Al7GaO12 (R-3) was studied in r2SCAN shifted to the HSE06 gap, where its refractive index at long wavelengths equals 1.73, its electronic permittivity equals 3.00, its refractive index at 589 nm equals 1.75, its birefringence at long wavelengths equals 0.012, its birefringence at 589 nm equals 0.013 and its Abbe number equals 86. B2 muriate of potash (Pm-3m) was studied in r2SCAN+rVV10 shifted to the HSE06 gap, where its refractive index at long wavelengths equals 1.63, its electronic permittivity equals 2.65, its refractive index at 589 nm equals 1.64, its Abbe number equals 52, its onset of direct absorption at 1 per μm equals 6.76 eV and its calculated onset above band gap equals 0.25 eV. When KCl (rocksalt, Fm-3m) is measured, the electronic permittivity is 2.17 (long-wavelength electronic). When KCl (sylvite, Fm-3m) is measured, the refractive index is 1.4904 (at 589.33 nm, in air). Within r2SCAN+rVV10 shifted to the HSE06 gap, C14H11NO3 (P21) is found to have a refractive index at long wavelengths of 1.76, an electronic permittivity of 3.09, a refractive index at 589 nm of 1.81, a birefringence at long wavelengths of 0.116, a birefringence at 589 nm of 0.121 and a Abbe number of 20. Within r2SCAN+rVV10 shifted to the HSE06 gap, C3H10CdCl2O2S (Pna21) is found to have a refractive index at long wavelengths of 1.65, an electronic permittivity of 2.73, a refractive index at 589 nm of 1.67, a birefringence at long wavelengths of 0.006, a birefringence at 589 nm of 0.006 and a Abbe number of 48. Within r2SCAN+rVV10 shifted to the HSE06 gap, C13H10FNO4S (Pc) is found to have a refractive index at long wavelengths of 1.81, an electronic permittivity of 3.27, a refractive index at 589 nm of 1.87, a birefringence at long wavelengths of 0.329, a birefringence at 589 nm of 0.393 and a Abbe number of 17. Within r2SCAN+rVV10 shifted to the HSE06 gap, Ti3TeS8 (R-3m) is found to have a refractive index at long wavelengths of 3.64, an electronic permittivity of 13.2, a refractive index at 589 nm of 2.85, a birefringence at long wavelengths of 1.195, a birefringence at 589 nm of 0.133 and an onset of direct absorption at 1 per μm of 1.39 eV. Within r2SCAN+U shifted to the HSE06 gap, Fe3LaCa2O8 (Pmc21) is found to have a refractive index at long wavelengths of 2.11, an electronic permittivity of 4.44, a refractive index at 589 nm of 2.18, a birefringence at long wavelengths of 0.019, a birefringence at 589 nm of 0.022 and a Abbe number of 19. RbSbP2S6 (P21) was studied in r2SCAN+rVV10 shifted to the HSE06 gap, where its refractive index at long wavelengths equals 2.42, its electronic permittivity equals 5.85, its refractive index at 589 nm equals 2.57, its birefringence at long wavelengths equals 0.174, its birefringence at 589 nm equals 0.199 and its Abbe number equals 12. magnesium aluminum oxide (R3m) was studied in r2SCAN shifted to the HSE06 gap, where its refractive index at long wavelengths equals 1.67, its electronic permittivity equals 2.78, its refractive index at 589 nm equals 1.68, its birefringence at long wavelengths equals 0.000, its birefringence at 589 nm equals 0.000 and its Abbe number equals 78. When MgAl2O4 (Fd-3m) is measured, the refractive index is 1.72 (mean index) and the electronic permittivity is 3 (square of refractive index). CaPo (Fm-3m) was studied in r2SCAN+rVV10 shifted to the HSE06 gap, where its refractive index at long wavelengths equals 2.67, its electronic permittivity equals 7.13, its refractive index at 589 nm equals 3.01, its onset of direct absorption at 1 per μm equals 2.54 eV, its calculated onset above band gap equals 0.47 eV and its onset of direct absorption at 10 per μm equals 2.96 eV. Within r2SCAN+rVV10 shifted to the HSE06 gap, C6H10N3O6PZn (P-1) is found to have a refractive index at long wavelengths of 1.64, an electronic permittivity of 2.70, a refractive index at 589 nm of 1.66, a birefringence at long wavelengths of 0.138, a birefringence at 589 nm of 0.148 and a Abbe number of 49. Sn3Se2S2 (C2/m) was studied in r2SCAN+rVV10 shifted to the HSE06 gap, where its refractive index at long wavelengths equals 3.83, its electronic permittivity equals 14.7, its refractive index at 589 nm equals 3.49, its birefringence at long wavelengths equals 0.425, its birefringence at 589 nm equals 0.467 and its onset of direct absorption at 1 per μm equals 0.71 eV. Within r2SCAN shifted to the HSE06 gap, V4Cu4SrBaO16 (I-42d) is found to have a refractive index at long wavelengths of 2.07, an electronic permittivity of 4.28, a refractive index at 589 nm of 2.13, a birefringence at long wavelengths of 0.004, a birefringence at 589 nm of 0.001 and a Abbe number of 24. Within r2SCAN+rVV10 shifted to the HSE06 gap, Rb2ZrTiS5 (Cmc21) is found to have a refractive index at long wavelengths of 2.26, an electronic permittivity of 5.09, a refractive index at 589 nm of 2.44, a birefringence at long wavelengths of 0.120, a birefringence at 589 nm of 0.180 and an onset of direct absorption at 1 per μm of 2.70 eV. Within r2SCAN+U shifted to the HSE06 gap, marokite-type trimanganese tetroxide is found to have a refractive index at long wavelengths of 2.42, an electronic permittivity of 5.83, a refractive index at 589 nm of 2.65, a birefringence at long wavelengths of 0.106, a birefringence at 589 nm of 0.217 and an onset of direct absorption at 1 per μm of 2.58 eV. When Mn3O4 (I41/amd) is measured, the refractive index is 2.46. When Mn3O4 (hausmannite, I41/amd) is measured, the size of the birefringence is 0.31 (at 589 nm, uniaxial negative). BiLi2Fr (Pmmn) was studied in r2SCAN+rVV10 shifted to the HSE06 gap, where its refractive index at long wavelengths equals 2.75, its electronic permittivity equals 7.58, its refractive index at 589 nm equals 3.21, its birefringence at long wavelengths equals 0.027, its birefringence at 589 nm equals 0.546 and its onset of direct absorption at 1 per μm equals 1.18 eV. Within r2SCAN shifted to the HSE06 gap, IrAlLaO6 (P-31c) is found to have a refractive index at long wavelengths of 2.39, an electronic permittivity of 5.69, a refractive index at 589 nm of 3.02, a birefringence at long wavelengths of 0.138, a birefringence at 589 nm of 0.506 and an onset of direct absorption at 1 per μm of 2.07 eV. CsV2O4(IO3)3 (Ima2) was studied in r2SCAN shifted to the HSE06 gap, where its refractive index at long wavelengths equals 2.17, its electronic permittivity equals 4.69, its refractive index at 589 nm equals 2.30, its birefringence at long wavelengths equals 0.289, its birefringence at 589 nm equals 0.411 and its onset of direct absorption at 1 per μm equals 2.74 eV. Within r2SCAN+rVV10 shifted to the HSE06 gap, Cd4TeSe2S (I-42m) is found to have a refractive index at long wavelengths of 2.51, an electronic permittivity of 6.29, a refractive index at 589 nm of 2.74, a birefringence at long wavelengths of 0.005, a birefringence at 589 nm of 0.014 and an onset of direct absorption at 1 per μm of 1.63 eV. V3Tl2LiF12 (R-3m) was studied in r2SCAN+U shifted to the HSE06 gap, where its refractive index at long wavelengths equals 1.60, its electronic permittivity equals 2.55, its refractive index at 589 nm equals 1.62, its birefringence at long wavelengths equals 0.046, its birefringence at 589 nm equals 0.047 and its Abbe number equals 41. CrCsF6 (R-3m) was studied in r2SCAN+U shifted to the HSE06 gap, where its refractive index at long wavelengths equals 1.63, its electronic permittivity equals 2.65, its refractive index at 589 nm equals 1.67, its birefringence at long wavelengths equals 0.008, its birefringence at 589 nm equals 0.011 and its Abbe number equals 21. ReFrF8 (P4/nmm) was studied in r2SCAN shifted to the HSE06 gap, where its refractive index at long wavelengths equals 1.66, its electronic permittivity equals 2.76, its refractive index at 589 nm equals 1.69, its birefringence at long wavelengths equals 0.034, its birefringence at 589 nm equals 0.033 and its Abbe number equals 33. PaO2Cl (Cmcm) was studied in r2SCAN shifted to the HSE06 gap + spin-orbit coupling, where its refractive index at long wavelengths equals 2.00, its electronic permittivity equals 4.00, its refractive index at 589 nm equals 2.05, its birefringence at long wavelengths equals 0.101, its birefringence at 589 nm equals 0.113 and its Abbe number equals 26. Within r2SCAN shifted to the HSE06 gap, PbLiF3 (R3c) is found to have a refractive index at long wavelengths of 1.79, an electronic permittivity of 3.20, a refractive index at 589 nm of 1.82, a birefringence at long wavelengths of 0.001, a birefringence at 589 nm of 0.001 and a Abbe number of 38.